Simulation summary

Formula & Space group & System & Method & Remark & Result \\
\hline
carbon & Fd$\bar{3}$m, No. 227 & chlorine substitutional, charge +1, spin 1, about C2v symmetry, nucleus: C with 4 C at 1.53 to 1.56 Å, 2.55 Å from the atom with the most spin, mean of 2 alike & DD-PBE0 on HSE06 geometries & - & ¹³C isotropic hyperfine parameter a$_{iso}$ 7.39 MHz; b(¹³C) (where A∥ = a + 2b) -0.47 MHz; spin-up minus spin-down electron count in the atom's Voronoi cell 0.015 electrons \\
4H-SiC & P63mc & B on C's site next to interstitial C, 4H polytype, charge 0, spin 1/2, on the quasi-cubic site of C, about Cs symmetry, nucleus: C with 4 Si at 1.84 to 1.91 Å, 2.62 Å from the atom with the most spin, mean of 2 alike & DD-PBE0 on HSE06 geometries & this charge is never the stable one & ¹³C isotropic hyperfine parameter a$_{iso}$ 19.4 MHz; b(¹³C) (where A∥ = a + 2b) 2.72 MHz; spin-up minus spin-down electron count in the atom's Voronoi cell 0.027 electrons \\
β-silicon nitride & - & substitutional carbon impurity at the silicon site adjacent to a substitutional carbon impurity at the silicon site, charge +1, spin 1/2, about Cs symmetry, nucleus: C with 3 N at 1.36 to 1.40 Å, part of the defect, 2.67 Å from the atom with the most spin & PBEsol on HSE06 geometries & - & ¹³C isotropic hyperfine parameter a$_{iso}$ 0.11 MHz; b(¹³C) (where A∥ = a + 2b) 0.64 MHz; spin-up minus spin-down electron count in the atom's Voronoi cell -0.001 electrons \\
wurtzite aluminum nitride & P6$_3$mc, No. 186 & substitutional carbon impurity at the aluminum site, charge 0, spin 1/2, about Cs symmetry, nucleus: C with 3 N at 1.48 to 1.49 Å, part of the defect and with the most spin & r2SCAN on HSE06 geometries & in a test radical the isotropic part was over 25% off the all-electron value & ¹³C isotropic hyperfine parameter a$_{iso}$ 180 MHz; b(¹³C) (where A∥ = a + 2b) 80.1 MHz \\